r2SCAN+rVV10 predicts that perovskite BaTiO₃ with 1 Mg and 2 Nb both substituting for Ti per 8 formula units (zero-stress geometry with Cm symmetry, lowest-energy atomic arrangement found, axes chosen so that a_pc ≤ b_pc ≤ c_pc) (remark: not checked against measurements; the cell is polar, so this may be a frozen ferroelectric's response; includes local shifts around the defects) has an ionic polarization P_ion (nominal charges) of 16.9 μC/cm².
LDA predicts that perovskite BaTiO₃ with 1 Ti replaced by C in a supercell of 8 formula units (unstressed R3m structure, pseudo-cubic axes ordered a ≤ b ≤ c) (remark: not checked against measurements; functionals give different forms of the perovskite cell; the cell is polar, so this may be a frozen ferroelectric's response; includes local shifts around the defects) has an ionic polarization P_ion (nominal charges) of 35.2 μC/cm².
PBEsol gives layered perovskite Sr₄Ti₃O₁₀ (Ruddlesden-Popper) with 2 K in place of Sr and 2 Ta in place of Ti for every 2 formula units (lowest-energy configuration found, zero stress, SG C2, ideal RP-cell axes a ≤ b) (remark: not checked against measurements; the Ruddlesden-Popper cell can't hold tilts that may lower it; the cell is polar, so this may be a frozen ferroelectric's response; includes local shifts around the defects) an ionic polarization P_ion (nominal charges) of 6.7 μC/cm².
r2SCAN+rVV10 predicts that rock-salt (B1) MgO in which 2 Mg are replaced by Ge and 2 Mg are removed, per 16 formula units (most stable configuration found, fully relaxed, P4mm symmetry, pseudocubic a ≤ b ≤ c) (remark: not checked against measurements; functionals disagree on whether it's polar; the cell is polar, so this may be a frozen ferroelectric's response; includes local shifts around the defects) has an ionic polarization P_ion (nominal charges) of 1.8 μC/cm².
PBEsol gives the 8-formula-unit perovskite SrZrO₃ cell containing 2 H in interstitial positions and 1 vacant Sr site (min-energy config. found, stress = 0, SG Pm, axes a_pc ≤ b_pc ≤ c_pc) (remark: not checked against measurements; the cell is polar, so this may be a frozen ferroelectric's response; includes local shifts around the defects) an ionic polarization P_ion (nominal charges) of 7.7 μC/cm².
PBEsol predicts that perovskite BaTiO₃ with 1 substitutional Mg_Ti and 1 V_O in 8 formula units (zero-stress geometry with Cm symmetry, lowest-energy atomic arrangement found, axes chosen so that a_pc ≤ b_pc ≤ c_pc) (remark: not checked against measurements; the cell is polar, so this may be a frozen ferroelectric's response; includes local shifts around the defects) has an ionic polarization P_ion (nominal charges) of 13.1 μC/cm².
PBEsol gives Y-doped, O-deficient anatase TiO₂ (2 Y_Ti + 1 V_O in 24 f.u.) (lowest-energy config. found, stress = 0, SG Pm, ideal anatase axes a ≤ b) (remark: not checked against measurements; the cell is polar, so this may be a frozen ferroelectric's response; includes local shifts around the defects) an ionic polarization P_ion (nominal charges) of 2.0 μC/cm².
r2SCAN+rVV10 predicts that CaTiO₃ perovskite, 1 Ca replaced by K and 1 Ti replaced by Ta, 8 formula units (one SQS supercell relaxed to zero stress, P1 symmetry, pseudocubic a ≤ b ≤ c) (remark: not checked against measurements; the perovskite cell's tilts and polarity may come from its cation order; the cell is polar, so this may be a frozen ferroelectric's response; includes local shifts around the defects) has an ionic polarization P_ion (nominal charges) of 11.6 μC/cm².
LDA predicts that a (111) superlattice composed of the perovskites BaTiO₃ and CaTiO₃ (3/1 cation monolayers per period, unstressed, P1 phase, a ≤ b ≤ c in pseudocubic notation) (remark: not checked against measurements; the cell is polar, so this may be a frozen ferroelectric's response) has an ionic polarization P_ion (nominal charges) of 26.9 μC/cm².